## beta-InSe (space group P63/mmc), -2% uniaxial strain along [0001]
r2SCAN+D3(BJ) results
lattice parameter a: 4.032 angstrom
lattice constant c: 16.62 angstrom
crystallographic density D_x: 5.500 g/cc
nearest-neighbor distance averaged over all atoms: 2.642 angstrom
shortest Se nearest-neighbour distance: 2.642 angstrom
distance from selenium to the furthest atom in its first coordination sphere: 2.642 angstrom
experiment: unstrained InSe (hexagonal, P63/mmc): density = 5.55 g/cm³; unstrained InSe (β, P63/mmc): a = 4, c = 16.62 Å (exfoliated flakes, X-ray diffraction)

## CaLa2ZrO6 (space group R-3)
DFT-PBEsol results
remark: doubtful
effective mass of electrons: 2.56 m_e

## Sr8AgN4 (space group R-3m)
optPBE-vdW results
DOS near E_F (about ±0.4 eV): 0.274 states/eV per atom

## SrZrF6 (space group Fm-3m)
DFT (LDA) results
remark: doubtful: it includes the strain energy of another functional's geometry
heat of formation: -4.1 eV/atom

## BeCaO2 (space group I-42d)
DFT (LDA) results
calculated energy gap: 4.8 eV

## Co2Pd2Fe3 (space group I4mm)
PBEsol+DMFT results
highest long-lived on-site d-electron moment in the paramagnetic (PM) phase: 2.489 Bohr magnetons
instantaneous d-shell moment (maximum over sites): 2.739 Bohr magnetons

## Cu7AgIn (space group Imm2)
DFT-r2SCAN results
DOS near E_F (about ±0.2 eV): 0.286 states/eV per atom

## CuAl2PSe2 (space group I-4m2)
M06-2X results
calculated smallest direct gap: 4.681 eV

## In3GaNPAs2 (space group Cm)
DFT-HSE06 results
remark: doubtful: it includes the strain energy of another functional's geometry
heat of formation: -0.2 eV/atom

## Ni4AgSe8 (space group F-43m), +0.8% uniaxial strain along [111]
DFT-r2SCAN results
DOS near E_F (about ±0.4 eV): 0.548 states/eV per atom
E_strain: 0.239 meV atom⁻¹
tension-positive uniaxial stress: 0.500 GPa

## AlB2-type HfB2 (space group P6/mmm)
DFT-PBEsol results
heat of formation: -1.1 eV/atom
experiment: formation enthalpy = -334.7 kJ/mol (hexagonal, 298 K)

## CdSnZn2Te4 (space group I-4)
DFT-PBEsol results
atomic volume: 33 Å3/atom